First-principles data

Task: estimate the r2SCAN+rVV10//rev-vdW-DF2 result for the H-transfer step from adsorbed CH₂CHCHCH to the Ru(101̄5) surface, CH₂CHCHCH* → CH₂CHCCH* + H* (remark: the same calculation in rev-vdW-DF2 missed its lab check).
Answer: activation barrier from the adsorbed reactant 0.40 eV

Q: What does optB88-vdW//rev-vdW-DF2 give for the reaction CH3C(N)NC(CH2)CHO* → CH3C(N)NC(CH2)CO* + H* on Cu(111) (remark: the same calculation in rev-vdW-DF2 missed its lab check)?
A: The activation barrier from the adsorbed reactant is 1.10 eV.

Task: estimate the rev-vdW-DF2 result for the reaction Rh(acac)3* → Rh(CH3C(O)CHC(CH2)O)(acac)2* + H* on Rh(111) precovered with 15.9 Si per nm² (1.57 nm² cell, acac: acetylacetonate) (remark: this method missed its lab check on clean surfaces' barriers).
Answer: activation barrier from the adsorbed reactant 1.63 eV, reverse activation barrier from the separately adsorbed products 3.12 eV and energy of the transition state relative to the gas-phase reactant 0.97 eV

Task: estimate the r2SCAN+rVV10//rev-vdW-DF2 result for the surface reaction SiH₂N(C(CH₃)(NCH₃))(CH₃)(ads) → Me-amd(ads) + SiH₂(ads) on NiSi(111) (Ni/Si termination) (Me-amd: N,N'-dimethylacetamidinate) (remark: the same calculation in rev-vdW-DF2 missed its lab check).
Answer: activation barrier from the adsorbed reactant 0.98 eV